Simulation summary

AlN/Al0.125Ga0.875N on Al0.125Ga0.875N(0001)
functional: HSE06 with spin–orbit coupling
conduction band offset E_c(Al0.125Ga0.875N) − E_c(AlN): -1.22 eV
calculated E_g(AlN): 5.15 eV
calculated E_g(Al0.125Ga0.875N): 3.49 eV

interface of In0.5Al0.5P with GaAs, (001) orientation, at the in-plane lattice constant of GaAs
functional: HSE06 with spin–orbit coupling
conduction band offset E_c(GaAs) − E_c(In0.5Al0.5P): -0.136 eV
valence band offset E_v(In0.5Al0.5P) − E_v(GaAs): -0.759 eV
calculated E_g(In0.5Al0.5P): 2.20 eV
calculated E_g(GaAs): 1.30 eV
lab value: the interface of GaAs with In0.5Al0.5P: conduction band offset = 0.31 eV (In0.5Al0.5P's edge is the higher), valence band offset = 0.62 eV (GaAs's edge is the higher)

interface of Sr0.5Ca0.5SnO3 with LaScO3, (001) orientation, at the in-plane lattice constant of Sr0.5Ca0.5SnO3
functional: a dielectric-dependent hybrid with spin–orbit coupling
remark: this method failed a lab check: barrier for electrons
conduction band offset E_c(LaScO3) − E_c(Sr0.5Ca0.5SnO3): 2.34 eV

interface of Zn0.125Cd0.875S0.125Se0.875 with CdS, (001) orientation, at the in-plane lattice constant of InP
functional: HSE06 with spin–orbit coupling
conduction band offset E_c(CdS) − E_c(Zn0.125Cd0.875S0.125Se0.875): 0.0454 eV
valence band offset E_v(Zn0.125Cd0.875S0.125Se0.875) − E_v(CdS): 0.575 eV
calculated E_g(Zn0.125Cd0.875S0.125Se0.875): 1.47 eV
calculated E_g(CdS): 2.09 eV

interface of In0.125Al0.25Ga0.625Sb with AlAs0.125Sb0.875, (001) orientation, at the in-plane lattice constant of GaSb
functional: HSE06 with spin–orbit coupling
conduction band offset E_c(AlAs0.125Sb0.875) − E_c(In0.125Al0.25Ga0.625Sb): 0.243 eV
valence band offset E_v(In0.125Al0.25Ga0.625Sb) − E_v(AlAs0.125Sb0.875): 0.444 eV
calculated E_g(In0.125Al0.25Ga0.625Sb): 0.821 eV
calculated E_g(AlAs0.125Sb0.875): 1.51 eV

interface of Al0.1875Ga0.8125As with Al0.6875Ga0.3125As, (001) orientation, at the in-plane lattice constant of GaAs
functional: HSE06 with spin–orbit coupling
conduction band offset E_c(Al0.6875Ga0.3125As) − E_c(Al0.1875Ga0.8125As): 0.131 eV
valence band offset E_v(Al0.1875Ga0.8125As) − E_v(Al0.6875Ga0.3125As): 0.289 eV
calculated E_g(Al0.1875Ga0.8125As): 1.53 eV
calculated E_g(Al0.6875Ga0.3125As): 1.95 eV

interface of In0.1875Al0.3125Ga0.5As with In0.5625Ga0.4375As0.0625P0.9375, (001) orientation, at the in-plane lattice constant of Al0.75Ga0.25As
functional: HSE06 with spin–orbit coupling
conduction band offset E_c(In0.5625Ga0.4375As0.0625P0.9375) − E_c(In0.1875Al0.3125Ga0.5As): -0.0887 eV
valence band offset E_v(In0.1875Al0.3125Ga0.5As) − E_v(In0.5625Ga0.4375As0.0625P0.9375): 0.308 eV
calculated E_g(In0.1875Al0.3125Ga0.5As): 1.54 eV
calculated E_g(In0.5625Ga0.4375As0.0625P0.9375): 1.76 eV

interface of In0.9375Ga0.0625As0.9375Sb0.0625 with In0.5Al0.5As0.8125Sb0.1875, (001) orientation, at the in-plane lattice constant of InAs
functional: HSE06 with spin–orbit coupling
conduction band offset E_c(In0.5Al0.5As0.8125Sb0.1875) − E_c(In0.9375Ga0.0625As0.9375Sb0.0625): 0.650 eV
valence band offset E_v(In0.9375Ga0.0625As0.9375Sb0.0625) − E_v(In0.5Al0.5As0.8125Sb0.1875): 0.0866 eV
calculated E_g(In0.9375Ga0.0625As0.9375Sb0.0625): 0.202 eV
calculated E_g(In0.5Al0.5As0.8125Sb0.1875): 0.939 eV

interface of GaN with In0.125Al0.75Ga0.125N, (0001) orientation, at the in-plane lattice constant of GaN
functional: HSE06 with spin–orbit coupling
conduction band offset E_c(In0.125Al0.75Ga0.125N) − E_c(GaN): 0.494 eV
calculated E_g(GaN): 3.22 eV
calculated E_g(In0.125Al0.75Ga0.125N): 4.08 eV

In0.3125Al0.6875N/AlN on GaN(0001)
functional: HSE06 with spin–orbit coupling
conduction band offset E_c(AlN) − E_c(In0.3125Al0.6875N): 1.62 eV
calculated E_g(AlN): 5.08 eV

interface of AlAs0.625P0.375 with Al0.25Ga0.75As, (001) orientation, at the in-plane lattice constant of GaAs
functional: HSE06 with spin–orbit coupling
conduction band offset E_c(Al0.25Ga0.75As) − E_c(AlAs0.625P0.375): 0.250 eV
valence band offset E_v(AlAs0.625P0.375) − E_v(Al0.25Ga0.75As): -0.562 eV
calculated E_g(AlAs0.625P0.375): 1.93 eV
calculated E_g(Al0.25Ga0.75As): 1.62 eV

interface of In0.9375Ga0.0625As0.9375Sb0.0625 with In0.875Al0.125As0.75Sb0.25, (001) orientation, at the in-plane lattice constant of InAs
functional: HSE06 with spin–orbit coupling
conduction band offset E_c(In0.875Al0.125As0.75Sb0.25) − E_c(In0.9375Ga0.0625As0.9375Sb0.0625): 0.230 eV
valence band offset E_v(In0.9375Ga0.0625As0.9375Sb0.0625) − E_v(In0.875Al0.125As0.75Sb0.25): -0.154 eV
calculated E_g(In0.9375Ga0.0625As0.9375Sb0.0625): 0.202 eV
calculated E_g(In0.875Al0.125As0.75Sb0.25): 0.277 eV